First-principles data

CaSc2Te4 (space group P2/m) was studied in r²SCAN+rVV10, where its shear modulus equals 26 GPa and its Young's modulus equals 64 GPa. Within r2SCAN meta-GGA, Sc3SiTe2 (space group C2/m) is found to have a shear modulus of 45 GPa and a Young's modulus of 111 GPa.